With a mean-field microkinetic model on r2SCAN+rVV10//rev-vdW-DF2 (worse than guessing on published processes), we obtain for thermal ALD of ruthenium on the (10-11) face of ruthenium by sequential exposure to Ru(p-cymene)(chd) and H2O (doses: 10 Pa for 2 s then 100 Pa for 10 s, with 5 s purges, chd: 1,3-cyclohexadiene, cymene: p-cymene) (remark: this model missed its lab check; the model has no sink for the precursor's carbon, so any that stays limits growth; no sign that the precursor is stable) an upper edge of the ALD window within the scanned range of 50 to 400 °C of 400 °C.
Calculations on thermal ALD of NiSi with an allylcyclopentadienylnickel half-cycle followed by a SiH3N(CH3)2 half-cycle on Ni/Si-terminated NiSi(010), axis setting b < a < c (doses: 10 Pa for 2 s then 100 Pa for 10 s, with 5 s purges) with a mean-field microkinetic model on RPBE//rev-vdW-DF2 (worse than guessing on published processes) (remark: this model missed its lab check; growth from the precursor alone may be false; the precursor already loosens a ligand as it lands; the model has no sink for the precursor's carbon, so any that stays limits growth; no sign that the precursor is stable; saturation is unsure, as dense layers rebuild the surface; near this end, a gap in growth may be false, as a full layer can jam in the model) yield an upper edge of the ALD window within the scanned range of 50 to 400 °C of 75 °C.
With a mean-field microkinetic model on rev-vdW-DF2 (worse than guessing on published processes), we obtain for TiSi2 deposited by thermal ALD (Ti(CH3)Cl3 pulse, then SiHCl3 pulse, then H2 pulse) on Si/Ti-terminated C54-TiSi2(131) (axes a < b < c) (doses: 10 Pa for 2 s then 100 Pa for 10 s then 100 Pa for 10 s, with 5 s purges) (remark: this model missed its lab check; growth from the precursor alone may be false; the model has no sink for the precursor's carbon, so any that stays limits growth; no sign that the precursor is stable; some by-products' volatility is assumed; saturation is unsure, as dense layers rebuild the surface; rests on which adsorbates are assumed to crowd each other; the precursor may go on decomposing, so the real window may end far lower; the film may be impure; by-products leave only because the model's crowding weakens their binding) an upper edge of the ALD window within the scanned range of 50 to 400 °C of 325 °C.
With a mean-field microkinetic model on r2SCAN+rVV10//rev-vdW-DF2 (worse than guessing on published processes), we obtain for thermal ALD of Ni on Ni(111) from Ni(CH2CHCH2)2, then O3 (doses: 10 Pa for 2 s then 100 Pa for 10 s, with 5 s purges) (remark: this model missed its lab check; the growth of metal is probably false, as such processes give oxides; the model has no sink for the precursor's carbon, so any that stays limits growth; no sign that the precursor is stable; saturation is unsure, as dense layers rebuild the surface) an upper edge of the ALD window within the scanned range of 50 to 400 °C of 325 °C.
Calculations on thermal ALD of Rh on Rh(100) from Rh(CH2CHCH2)3, then O2, then H2 (doses: 10 Pa for 2 s then 100 Pa for 10 s then 100 Pa for 10 s, with 5 s purges) with a mean-field microkinetic model on RPBE//rev-vdW-DF2 (worse than guessing on published processes) (remark: this model missed its lab check; the precursor already loosens a ligand as it lands; the model has no sink for the precursor's carbon, so any that stays limits growth; no sign that the precursor is stable; saturation is unsure, as dense layers rebuild the surface; near this end, the outcome rests on a by-product's vapour pressure, which is very unsure; near this end, etching may be this functional's error) yield an upper edge of the ALD window within the scanned range of 50 to 400 °C of 375 °C.